Crystal; Space group; System; Method; Remark; Result
tetragonal CuAg₂SbS₄; #121; -; r²SCAN+SOC; -; near-Fermi-level density of states (DOS, window half-width ≈ 0.2 eV) 0.058 states/eV per atom
tetragonal Zn₄PdCu₂; #139; on the lattice of Ir2PdZn4; WC+SOC; -; near-Fermi-level density of states (DOS, window half-width ≈ 0.2 eV) 0.376 states/eV per atom
tetragonal GaZn₂SrSi; #107; -; DFT (PBEsol); -; "near-Fermi-level density of states (DOS, window half-width ≈ 0.2 eV) 0.239 states/eV per atom; modulus of rigidity (Hill average) 50.33 GPa; VRH Young's modulus 121.1 GPa; stiffness matrix element C11 126.2 GPa; stiffness matrix element C12 31.83 GPa; stiffness matrix element C13 40.95 GPa"
tetragonal Cu₄IrRh; #123; -; DFT (PBEsol); -; "near-Fermi-level density of states (DOS, window half-width ≈ 0.2 eV) 0.981 states/eV per atom; modulus of rigidity (Hill average) 66.68 GPa; VRH Young's modulus 181.1 GPa; stiffness matrix element C11 299.6 GPa; stiffness matrix element C12 170.5 GPa; stiffness matrix element C13 195.4 GPa"
trigonal ZnLiRbF₆; #149; -0.75% uniaxial strain along [0001]; DFT (r2SCAN); doubtful: the average over energy may be far from the value at the Fermi level itself, and can even change the other way; near-Fermi-level density of states (DOS, window half-width ≈ 0.2 eV) 1.140 states/eV per atom
rhombohedral GaTi₂N; #166; at 10 GPa; TM; -; "near-Fermi-level density of states (DOS, window half-width ≈ 0.2 eV) 0.365 states/eV per atom; Fermi-surface average of vF 3.795 10⁵ m/s"
orthorhombic ordered TiRh₂Si₀.₅Ge₀.₅; #65; -; hybrid DFT (HSE06); -; near-Fermi-level density of states (DOS, window half-width ≈ 0.2 eV) 0.114 states/eV per atom
hexagonal SnAu₄La; #191; -; TASK; -; near-Fermi-level density of states (DOS, window half-width ≈ 0.2 eV) 0.405 states/eV per atom